Calculated properties

Within the study of doping limits (r²SCAN, against HSE06's band edges), monoclinic Ga2S3 (space group Cc) is found to have an n-type pinning energy below the CBM of 0.22 eV and an E_pin(p-type) − E_VBM of 0.25 eV.

Within the study of doping limits (r²SCAN, against HSE06's band edges), La4Cu2O4(SO4)Se2 (space group No. 68) is found to have an n-type pinning energy below the CBM of 2.22 eV.

Ag2HgSnTe4 (space group I-42m) was studied in the study of doping limits (r²SCAN+rVV10, against HSE06's band edges), where its n-type pinning energy below the CBM equals -0.11 eV and its E_pin(p-type) − E_VBM equals 0.11 eV.

Within the study of doping limits (r²SCAN, against HSE06's band edges), Cu5SiAsS7 (space group No. 4) is found to have an n-type pinning energy below the CBM of 1.10 eV.

α-B (space group R-3m) was studied in the study of doping limits (r²SCAN, against HSE06's band edges), where its n-type pinning energy below the CBM equals -0.37 eV and its E_pin(p-type) − E_VBM equals -1.08 eV.

Tl3ScIn2Se6 (space group No. 12) was studied in the study of doping limits (r²SCAN+rVV10, against HSE06's band edges), where its n-type pinning energy below the CBM equals -0.42 eV.

Within the study of doping limits (r²SCAN, against HSE06's band edges), ordered Mg0.4Zn0.6Te0.2S0.8 (space group No. 1) is found to have an n-type pinning energy below the CBM of 0.28 eV and an E_pin(p-type) − E_VBM of 0.20 eV.

Within the study of doping limits (r²SCAN, against HSE06's band edges), Li2Mg5Ga4Te12 (space group No. 1) is found to have an n-type pinning energy below the CBM of 1.08 eV, an E_pin(p-type) − E_VBM of 0.94 eV and a lesser of the p-type doping limit above EV and the n-type doping limit below EC of 0.94 eV.